{"compound": "mu-W₆Fe₇ (101̄1)", "system": "d_slab = 12.0 Å", "method": "r2SCAN", "remark": "doubtful", "γ_surf [J/m2]": 3.2}